Calculated properties

compound	space group	method	remark	result
AuPtSr₂	#225	r2SCAN+rVV10	with spin-orbit coupling	formation energy with respect to competing phases 72 meV atom⁻¹
Ti₁₂La₂Ba₉O₃₆	#8	r²SCAN	-	formation energy with respect to competing phases 23 meV atom⁻¹
SbSe	P21/m	r2SCAN+rVV10	-	formation energy with respect to competing phases 23 meV atom⁻¹
Cs3RbPb2Ge2	C2	r2SCAN+rVV10	-	formation energy with respect to competing phases 26 meV atom⁻¹
SnLaPb₂NaSe₅	#8	r²SCAN	-	formation energy with respect to competing phases 17 meV atom⁻¹
La3Mg	I4/mmm	r²SCAN	-	formation energy with respect to competing phases 35 meV atom⁻¹; electronic DOS g(E_F) 1.18 per eV per atom
YCI	#12	r2SCAN+D4	-	formation energy with respect to competing phases -12 meV atom⁻¹
RhH₃	#63	r2SCAN+rVV10	-	formation energy with respect to competing phases 69 meV atom⁻¹; electronic DOS g(E_F) 0.16 per eV per atom
YSb3Se6	P21/c	r²SCAN	-	formation energy with respect to competing phases 26 meV atom⁻¹
Cd₅Hg₃As₄Br₄	#10	r2SCAN+rVV10	-	formation energy with respect to competing phases 26 meV atom⁻¹
LiB₁₂	#121	r²SCAN	-	formation energy with respect to competing phases 108 meV atom⁻¹; electronic DOS g(E_F) 0.21 per eV per atom
K4NaCaNi6O12	P1	r2SCAN+U	-	formation energy with respect to competing phases 54 meV atom⁻¹
PbPt₂Dy₂	#127	r²SCAN	-	formation energy with respect to competing phases -23 meV atom⁻¹; electronic DOS g(E_F) 0.43 per eV per atom
AlSi₈S	#164	HSE06+D3	-	formation energy with respect to competing phases 25 meV atom⁻¹
Zn₆TlNaK₂O₈	#1	r²SCAN	with spin-orbit coupling	formation energy with respect to competing phases 54 meV atom⁻¹
CaP₃NOF₁₈	#1	r2SCAN+rVV10	-	formation energy with respect to competing phases 8 meV atom⁻¹
GeS	#12	r2SCAN+rVV10	-	formation energy with respect to competing phases 72 meV atom⁻¹; electronic DOS g(E_F) 0.03 per eV per atom
Fe₂TlTe₂	#65	r²SCAN	with spin-orbit coupling	formation energy with respect to competing phases 52 meV atom⁻¹
Be₂LiBO₄	#7	r²SCAN	-	formation energy with respect to competing phases 41 meV atom⁻¹
Nb₁₁Ta₇Te₂₄	#6	rev-vdW-DF2	-	formation energy with respect to competing phases 22 meV atom⁻¹; electronic DOS g(E_F) 0.50 per eV per atom
WCrO₄	#12	r²SCAN	-	formation energy with respect to competing phases -23 meV atom⁻¹
ScSiB	P-6m2	r2SCAN+rVV10	-	formation energy with respect to competing phases 34 meV atom⁻¹; electronic DOS g(E_F) 0.15 per eV per atom
Nb₅C₄N	#12	r²SCAN	-	formation energy with respect to competing phases 32 meV atom⁻¹; electronic DOS g(E_F) 0.38 per eV per atom
Nb₃Ti₃Fe₂Ba₇KO₂₄	#160	r2SCAN+U	-	formation energy with respect to competing phases 3 meV atom⁻¹
Na3Li3Lu4O9	P21/m	HSE06	-	formation energy with respect to competing phases 29 meV atom⁻¹
Al₂Ga₂PbO₇	#15	r²SCAN	with spin-orbit coupling	formation energy with respect to competing phases 37 meV atom⁻¹
orthorhombic PdSi	-	r²SCAN	-	formation energy with respect to competing phases 2 meV atom⁻¹; electronic DOS g(E_F) 0.25 per eV per atom
Zn₂CdSb₃	#14	r²SCAN	-	formation energy with respect to competing phases 13 meV atom⁻¹
Ir₂Ba₃O₉	#194	r²SCAN	-	formation energy with respect to competing phases -28 meV atom⁻¹
TeSeO₄	#84	r2SCAN+D4	-	formation energy with respect to competing phases 25 meV atom⁻¹
BiAsO₃	#33	r2SCAN+D4	-	formation energy with respect to competing phases 21 meV atom⁻¹
InAu₃Ag₃	#44	r²SCAN	with spin-orbit coupling	formation energy with respect to competing phases 42 meV atom⁻¹